| compound | space group | system | functional | result |
|---|---|---|---|---|
| Cd4Mg2S3Se3 | P-3m1 | Ag substituting for Cd (next to 3 S and 3 Se), 25% Ag | DFT-r2SCAN | a 3.854 Å; cell length c 19.09 Å; average distance from the dopant site to its 6 nearest neighbors 2.739 Å; change in average atomic volume -1.483 % |
| orthorhombic Sc3InAlN5 | Imm2 | - | revTPSS | hole effective mass (harmonic mean over directions) 0.464 m_0 |